{"compound": "Pb2Si2GeC3", "space_group": "Amm2", "method": "DFT-r2SCAN", "cell volume per atom [Å^3/atom]": 17}
{"compound": "Fe5Pt3", "space_group": "Cmmm", "system": "Cu substituting for Pt (next to 8 Fe and 4 Pt), 1 in 12", "method": "r2SCAN+rVV10", "N(E) within ~0.4 eV of EF [states/eV per atom]": 0.625, "DOS spin polarization near EF [%]": -57.32, "total spin magnetic moment of the cell [μB]": 64.57, "largest on-site spin moment [μB]": 3.174}
{"compound": "bcc Fe", "space_group": "Im-3m", "system": "V substituting for Fe, 1 in 32", "method": "DFT-r2SCAN", "remark": "doubtful", "N(E) within ~0.4 eV of EF [states/eV per atom]": 0.712, "DOS spin polarization near EF [%]": -57.70, "total spin magnetic moment of the cell [μB]": 78.35, "largest on-site spin moment [μB]": 2.789}
{"compound": "ScPdP", "space_group": "Pnma", "system": "Pd_Sc (q = 0) center, relative to the pure elements, supercell of 24 atoms", "method": "PET-MAD-S 1.6+D3(BJ) (machine-learned potential)", "formation enthalpy [eV]": 3.2}
{"compound": "NbFeGe", "space_group": "Pnma", "system": "(001) surface, 10.5 Å film", "method": "r2SCAN+rVV10", "N(E) within ~0.2 eV of EF [states/eV per atom]": 0.598, "DOS spin polarization near EF [%]": -11.94, "largest on-site spin moment [μB]": 2.880}
{"compound": "SnSi7Ge8", "space_group": "C2", "system": "As substituting for Ge (site 2 of 4), 1 in 24", "method": "DFT-r2SCAN", "a [Å]": 7.934, "b lattice parameter [Å]": 11.25, "c [Å]": 7.929, "doped-site bond distance d_avg, averaged over the 4 nearest neighbours [Å]": 2.474, "lattice volume change on a per-atom basis [%]": 0.036}
{"compound": "La2Fe2O3S2", "space_group": "I4/mmm", "system": "(100) surface, 3.9 Å thin film", "method": "SevenNet-0 (machine-learned potential)", "E_surf [J/m^2]": 0.7}
{"compound": "AgInS2", "space_group": "Pmn2_1", "system": "(100) surface, 8.2 Å thin film", "method": "r2SCAN+D4", "ionisation energy [eV]": 6.0}
{"compound": "Pt4CuAl3", "space_group": "Fmmm", "system": "(100) surface, 5.9 Å film", "method": "DFT-r2SCAN", "mean nearest-neighbour distance [Å]": 2.544, "vertical distance between the film's topmost and bottommost nuclei [Å]": 4.333, "shortest nearest-neighbor distance [Å]": 2.461}
{"compound": "MnTe2", "space_group": "P-3m1", "system": "sheet, 1 layer", "method": "HSEsol", "magnetization M [μB per atom]": 1.0}
{"compound": "Ti6TaAlC4", "space_group": "P-6m2", "system": "neutral Ti-on-Ta antisite, 48-atom cell, from the pure elements", "method": "OFR2", "remark": "doubtful: it includes the strain energy of another functional's geometry", "formation enthalpy [eV]": -0.1}
{"compound": "CaBi2O4", "space_group": "C2/m", "method": "DFT-PBEsol", "heat of formation [eV atom⁻¹]": -1.8}
{"compound": "Ag2CdGeS4", "space_group": "I-42m", "system": "(100) surface, 5.6 Å film", "method": "DFT-r2SCAN", "mean nearest-neighbour distance [Å]": 2.290, "vertical distance between the film's topmost and bottommost nuclei [Å]": 5.423, "shortest nearest-neighbor distance [Å]": 2.137}
{"compound": "Sc3BiTe2", "space_group": "I4/mmm", "method": "DFT-r2SCAN", "a [Å]": 4.192, "c [Å]": 17.79, "ρ [g/cc]": 6.364, "mean nearest-neighbour distance [Å]": 2.958, "shortest nearest-neighbor distance [Å]": 2.956}
{"compound": "ZrTaC2", "space_group": "Pmmn", "system": "(010) surface, 4.6 Å thin film", "method": "DFT-r2SCAN", "E_surf [J/m^2]": 1.8}
{"compound": "Rh3Sn4", "space_group": "R-3m", "system": "(11-20) surface, 10.2 Å thin film", "method": "vdW-DF-cx", "work function [eV]": 4.2}
{"compound": "Ba2IrPt3Ge4", "space_group": "P-4m2", "system": "Cs substituting for Ba, 1 in 8", "method": "PET-OMAD-S (machine-learned potential)", "substitution energy E_sub [eV]": 2.7}
{"compound": "Sb5Se5S2", "space_group": "C2/m", "method": "BEEF-vdW", "remark": "doubtful: it includes the strain energy of another functional's geometry", "heat of formation [eV atom⁻¹]": -0.2}
{"compound": "Ir4Al3Sn3", "space_group": "P2/m", "method": "PBEsol+SOC", "remark": "doubtful: it includes the strain energy of another functional's geometry", "heat of formation [eV atom⁻¹]": -0.4}
{"compound": "BaCdP2O7", "space_group": "P-1", "system": "Cs_Ba center, sublattice concentration 1/4", "method": "DFT-r2SCAN", "calculated maximum gap around the Fermi energy [eV]": 4.398, "calculated E_gap (HOMO-LUMO) [eV]": 0.000}
{"compound": "TaSi2", "space_group": "P3_212", "system": "Mn_Ta center, sublattice concentration 1/9", "method": "DFT-r2SCAN", "N(E) within ~0.4 eV of EF [states/eV per atom]": 0.286}
{"compound": "In4La2PtLi", "space_group": "Pm", "method": "DFT-r2SCAN", "a [Å]": 4.759, "b lattice parameter [Å]": 7.376, "c [Å]": 6.014, "ρ [g/cc]": 8.046, "mean nearest-neighbour distance [Å]": 2.926, "average distance from In to its 12 nearest neighbors [Å]": 3.267}
{"compound": "ScTiVIr2", "space_group": "I-4m2", "method": "DFT (LDA)", "calculated bandgap [eV]": 0.0}
{"compound": "ordered GaSe0.75S0.25", "space_group": "Pmc2_1", "system": "V_Ga (q = 0) center (site 3 of 4), relative to the pure elements, supercell of 32 atoms", "method": "r2SCAN+D3(BJ)", "formation enthalpy [eV]": 2.7}